{"compound": "α-cristobalite SiO₂(101) slab terminated by 2.4 Me3SiO and 2.4 OH groups per nm² of surface", "system": "Ti atom (bonded to 4 Br, and to O of the surface) of intact adsorbed TiBr4, adsorption density 0.61 nm⁻²", "method": "r²SCAN ΔSCF on r²SCAN+rVV10 geometries", "remark": "its lab check passed, but had no case like this; one of several forms of this termination; its calibration, in a metal, may not carry over; less sure, as electrons probably drifted into a level that the hole pulls down; less sure for a transition metal in a compound", "Ti 2p3/2 core-level binding energy (CLBE, from the surface's pre-adsorption vacuum level, aligned to one measured peak) [eV]": 462.65}